DFT results

rhombohedral Sc2SbAsO6 [#160], (10-10) biaxial strain, ε = -1.6%
functional: PET-OMat-S+D3(BJ) (machine-learned potential)
remark: without LO-TO splitting
top optical phonon: 752 cm⁻¹

tetragonal Ag2SeI4 [#87]
functional: GFN1-xTB (tight binding)
remark: without LO-TO splitting
top optical phonon: 178 cm⁻¹

hexagonal YSH [#194]
functional: DFT (PBEsol)
remark: without LO-TO splitting
top optical phonon: 1224 cm⁻¹

rhombohedral GeSbSe3 [#148], +0.5% strain applied along the [1-100] axis
functional: r2SCAN+D3(BJ)
remark: without LO-TO splitting
top optical phonon: 322 cm⁻¹

Fe3CoB2 [Fmm2]
functional: SevenNet-l3i5 (machine-learned potential)
remark: without LO-TO splitting
top optical phonon: 490 cm⁻¹

orthorhombic Al4GeHfO10 [#38]
functional: DFT (PBEsol)
remark: without LO-TO splitting
top optical phonon: 867 cm⁻¹

MgPbF6 [R-3]
functional: PBEsol+D3
remark: without LO-TO splitting
top optical phonon: 522 cm⁻¹

cubic FeGaSn [#216]
functional: PET-OMat-S (machine-learned potential)
remark: not the ground state; without LO-TO splitting
top optical phonon: 193 cm⁻¹